DFT results

| compound | symmetry | case | method | result | measured |
|---|---|---|---|---|---|
| MgTi<sub>3</sub>O<sub>4</sub> | C2/m | - | r2SCAN+U | D<sub>calc</sub> 4.51 g/cm³; signed distance to the hull of all other phases (positive above) 60 meV per atom; total DOS at the Fermi energy 0.09 per eV per atom | - |
| RbTc<sub>4</sub>O<sub>8</sub> | I4/m | - | r²SCAN | D<sub>calc</sub> 6.18 g/cm³; signed distance to the hull of all other phases (positive above) 3 meV per atom; energy of cohesion 5.39 eV per atom; total DOS at the Fermi energy 0.18 per eV per atom | - |
| Ba3MoOSe4 | Cm | - | r²SCAN | D<sub>calc</sub> 5.42 g/cm³; signed distance to the hull of all other phases (positive above) 418 meV per atom; energy of cohesion 4.40 eV per atom | - |
| NH<sub>4</sub>CrCl<sub>3</sub> | P2<sub>1</sub>/c | - | r2SCAN+rVV10 | D<sub>calc</sub> 2.37 g/cm³; signed distance to the hull of all other phases (positive above) -5 meV per atom; energy of cohesion 3.39 eV per atom | - |
| Ga<sub>2</sub>Sn<sub>2</sub>O<sub>3</sub> | P2<sub>1</sub>/m | - | r2SCAN+rVV10 | D<sub>calc</sub> 6.48 g/cm³; signed distance to the hull of all other phases (positive above) 202 meV per atom; energy of cohesion 4.41 eV per atom; total DOS at the Fermi energy 0.23 per eV per atom | - |
| Th<sub>2</sub>CuIn | Fm-3m | - | r²SCAN | D<sub>calc</sub> 10.13 g/cm³; energy of cohesion 4.63 eV per atom; total DOS at the Fermi energy 0.524 per eV per atom | - |
| GaSiSb | P-42m | - | r2SCAN+rVV10 | D<sub>calc</sub> 4.79 g/cm³; signed distance to the hull of all other phases (positive above) 65 meV per atom; energy of cohesion 3.62 eV per atom; total DOS at the Fermi energy 0.03 per eV per atom | - |
| Nd<sub>2</sub>Zr<sub>3</sub>N<sub>3</sub> | P2/c | - | r²SCAN | D<sub>calc</sub> 7.22 g/cm³; signed distance to the hull of all other phases (positive above) 49 meV per atom; total DOS at the Fermi energy 0.58 per eV per atom | - |
| ZnScInSe4 | P21/c | - | r2SCAN+rVV10 | D<sub>calc</sub> 4.98 g/cm³; signed distance to the hull of all other phases (positive above) 13 meV per atom | - |
| Co3WN5 | P3m1 | no spin | r²SCAN | D<sub>calc</sub> 7.97 g/cm³; energy of cohesion 5.11 eV per atom; total DOS at the Fermi energy 0.554 per eV per atom | - |
| MnTi<sub>2</sub>Se<sub>6</sub> | P-31m | - | r2SCAN+rVV10 | D<sub>calc</sub> 5.25 g/cm³; signed distance to the hull of all other phases (positive above) 21 meV per atom; energy of cohesion 4.36 eV per atom; total DOS at the Fermi energy 0.18 per eV per atom | - |
| MnInO(AsO4) | P-1 | - | r2SCAN+U+rVV10 | D<sub>calc</sub> 5.34 g/cm³; signed distance to the hull of all other phases (positive above) 10 meV per atom | - |
| Bi<sub>2</sub>ZnZrO<sub>6</sub> | R3 | - | r2SCAN+rVV10 | D<sub>calc</sub> 8.22 g/cm³; signed distance to the hull of all other phases (positive above) 69 meV per atom; energy of cohesion 5.06 eV per atom | - |
| PdAs<sub>2</sub>S<sub>4</sub> | P2<sub>1</sub>/c | - | r2SCAN+rVV10 | D<sub>calc</sub> 3.98 g/cm³; signed distance to the hull of all other phases (positive above) 165 meV per atom; energy of cohesion 3.36 eV per atom | - |
| Mo<sub>2</sub>MnB<sub>4</sub> | Immm | - | r²SCAN | D<sub>calc</sub> 7.31 g/cm³; signed distance to the hull of all other phases (positive above) 98 meV per atom; energy of cohesion 5.99 eV per atom; total DOS at the Fermi energy 0.36 per eV per atom | - |
| SbAs | Pnma | - | r2SCAN+rVV10 | D<sub>calc</sub> 5.99 g/cm³; signed distance to the hull of all other phases (positive above) 14 meV per atom; energy of cohesion 2.91 eV per atom; total DOS at the Fermi energy 0.03 per eV per atom | SbAs (hexagonal, R-3m): density = 6 g/cm³ (298 K) |
| Ba<sub>3</sub>Mo<sub>2</sub>As<sub>4</sub> | Cm | - | r²SCAN | D<sub>calc</sub> 5.89 g/cm³; signed distance to the hull of all other phases (positive above) 98 meV per atom; energy of cohesion 4.09 eV per atom; total DOS at the Fermi energy 0.25 per eV per atom | - |
| PdAu<sub>2</sub> | Immm | - | MS2 | D<sub>calc</sub> 17.23 g/cm³; total DOS at the Fermi energy 0.32 per eV per atom | - |
| W<sub>2</sub>Si | Fddd | - | r²SCAN | D<sub>calc</sub> 15.21 g/cm³; energy of cohesion 7.03 eV per atom; total DOS at the Fermi energy 0.392 per eV per atom | - |
| Cr2W2O9 | C2/c | - | r²SCAN | D<sub>calc</sub> 7.23 g/cm³; signed distance to the hull of all other phases (positive above) 68 meV per atom; energy of cohesion 6.03 eV per atom | - |
| Mn<sub>2</sub>CoRh | Immm | - | r²SCAN | D<sub>calc</sub> 8.61 g/cm³; signed distance to the hull of all other phases (positive above) 43 meV per atom; energy of cohesion 4.42 eV per atom; total DOS at the Fermi energy 0.47 per eV per atom | - |
| Pt<sub>2</sub>FeGa | I4/mmm | - | r²SCAN | D<sub>calc</sub> 15.03 g/cm³; signed distance to the hull of all other phases (positive above) 56 meV per atom; energy of cohesion 5.18 eV per atom; total DOS at the Fermi energy 0.32 per eV per atom | - |
| Fe<sub>7</sub>Co<sub>3</sub>Al<sub>10</sub> | P4/mmm | - | r²SCAN | D<sub>calc</sub> 5.70 g/cm³; signed distance to the hull of all other phases (positive above) 14 meV per atom; energy of cohesion 4.46 eV per atom; total DOS at the Fermi energy 0.22 per eV per atom | - |
| As<sub>4</sub>Te<sub>4</sub> | P-1 | spin-restricted | r2SCAN+rVV10 | D<sub>calc</sub> 5.52 g/cm³; energy of cohesion 2.73 eV per atom | - |
| Ru<sub>3</sub>Bi<sub>5</sub> | P2<sub>1</sub>/m | - | r2SCAN+rVV10 | D<sub>calc</sub> 10.67 g/cm³; signed distance to the hull of all other phases (positive above) 52 meV per atom; energy of cohesion 4.05 eV per atom; total DOS at the Fermi energy 0.47 per eV per atom | - |
| AgInSe<sub>2</sub> | R-3m | - | r2SCAN+rVV10 | D<sub>calc</sub> 7.13 g/cm³; signed distance to the hull of all other phases (positive above) 23 meV per atom; energy of cohesion 3.28 eV per atom | AgInSe2 (I-42d): cohesive energy = 3.122 eV per atom (mass spectrometry); AgInSe2 (chalcopyrite, I-42d): density = 5.8 g/cm³ |
| Sn(OH)Br | P-421c | no spin | r2SCAN+rVV10 | D<sub>calc</sub> 4.66 g/cm³; energy of cohesion 3.61 eV per atom | - |
| MoRu<sub>3</sub>P<sub>2</sub> | Pmc2<sub>1</sub> | - | r²SCAN | D<sub>calc</sub> 9.61 g/cm³; signed distance to the hull of all other phases (positive above) -33 meV per atom; energy of cohesion 5.76 eV per atom; total DOS at the Fermi energy 0.34 per eV per atom | - |
| Ga<sub>3</sub>Al<sub>10</sub>O<sub>17</sub> | C2/m | - | r²SCAN | D<sub>calc</sub> 3.96 g/cm³; signed distance to the hull of all other phases (positive above) 108 meV per atom; energy of cohesion 5.97 eV per atom; total DOS at the Fermi energy 0.02 per eV per atom | - |
| ZnZrN2 | P63mc | - | r²SCAN | D<sub>calc</sub> 6.24 g/cm³; signed distance to the hull of all other phases (positive above) -54 meV per atom; energy of cohesion 5.31 eV per atom | - |
| HfTaMoSe<sub>6</sub> | P-1 | - | r2SCAN+rVV10 | D<sub>calc</sub> 7.42 g/cm³; signed distance to the hull of all other phases (positive above) 47 meV per atom; energy of cohesion 5.17 eV per atom | - |
| Mg<sub>3</sub>TiO<sub>5</sub> | P6<sub>3</sub>/mmc | - | r²SCAN | D<sub>calc</sub> 3.57 g/cm³; signed distance to the hull of all other phases (positive above) 212 meV per atom; energy of cohesion 5.58 eV per atom | - |